{"compound": "NdPdSn", "space_group": "#62", "method": "r²SCAN", "bare conduction-electron plasma energy E_p [eV]": 3.31, "minimum Drude plasma frequency over polarization directions [eV]": 2.96, "lowest plasmon energy [eV]": 13.17, "solar absorptance of an opaque sample [%]": 50, "daylight transmittance of a 10 nm film [%]": 36, "energy width ΔE of the hyperbolic window [eV]": 0.00}
{"compound": "KSrVSe4", "space_group": "#11", "method": "r²SCAN+rVV10", "magnitude of e²qQ/h at the Sr site [MHz]": 26.3, "highest NQR transition frequency for Sr [MHz]": 4.20, "V_zz at the V nucleus [×10²¹ V/m²]": -1.42, "electric field gradient asymmetry η at the vanadium nucleus": 0.72, "magnitude of e²qQ/h at the V site [MHz]": 1.78, "highest NQR transition frequency for V [MHz]": 0.360}
{"compound": "BaGeWO6", "space_group": "#163", "method": "r²SCAN", "K/G": 2.45, "longitudinal sound velocity [km/s]": 5.09, "v_t [km/s]": 2.62, "mean sound velocity v_m [km/s]": 2.93, "characteristic Debye temperature Θ [K]": 357, "minimum lattice contribution to the thermal conductivity [W/mK]": 0.96}
{"compound": "Fe2NiRh9", "space_group": "#123", "method": "r²SCAN", "mean Bader atomic volume of iron [Å3]": 9.8, "mean Bader atomic volume of nickel [Å3]": 10.3, "mean Bader atomic volume of rhodium [Å3]": 14.5}
{"compound": "RbHC4O4Cl6", "space_group": "#15", "method": "r²SCAN+rVV10", "energy above hull (E_hull) [meV per atom]": 138, "cohesive energy E_c [eV per atom]": 4.19, "theoretical density [g cm⁻³]": 2.37}
{"compound": "CaIrSb2", "space_group": "#129", "method": "r²SCAN", "Im ε_inter at ħω = 0.5 eV": 61, "Im ε_inter at ħω = 0.75 eV": 37, "Im ε_inter at ħω = 1 eV": 31, "Im ε_inter at ħω = 1.25 eV": 22, "Im ε_inter at ħω = 1.5 eV": 17, "Im ε_inter at ħω = 2 eV": 13}
{"compound": "EuNi6S8", "space_group": "#148", "method": "r²SCAN", "bulk modulus B [GPa]": 64}
{"compound": "Cs3AlTe3", "space_group": "P21/c", "method": "r²SCAN+rVV10", "electron effective mass m_n* (density of states) [mₑ]": 1.2, "effective conduction band density of states (300 K) [cm⁻³]": 3.2e+19, "energy of the next conduction band above the lowest one [eV]": 0.09, "hole effective mass [mₑ]": 6.4, "m*_DOS,h [mₑ]": 8.7, "N_v at 300 K [cm⁻³]": 6.4e+20}
{"compound": "SrGaF6", "space_group": "#166", "method": "HSE", "largest unsigned sphere-projected magnetic moment among fluorine sites [Bohr magnetons]": 0.17}
{"compound": "Ba4AgCuO6", "space_group": "#63", "method": "r²SCAN+U", "energy above hull (E_hull) [meV per atom]": 0.0, "theoretical density [g cm⁻³]": 6.40}
{"compound": "TlInBrCl", "space_group": "#160", "method": "r²SCAN+rVV10", "in-plane (ab) electron effective mass [mₑ]": 0.48, "m_e* along c [mₑ]": 0.83}
{"compound": "Mg2NiSn", "space_group": "#194", "system": "Sn-119 Mossbauer data", "method": "r²SCAN", "Sn isomer shift δ (vs. CaSnO3 or SnO2) [mm/s]": 1.75, "QS(Sn) [mm/s]": -2.05, "V_zz at the Sn nucleus [×10²¹ V/m²]": 24.7, "electric field gradient asymmetry η at the tin nucleus": 0.00}